Simulation summary

Ba2Zn2Sb2O (P63/mmc) by DFT-HSE06 => theoretical band gap E_g 1.06 eV
InGeTe (#166) by DFT-PBEsol => modulus of rigidity (G) 17 GPa, Young modulus 41 GPa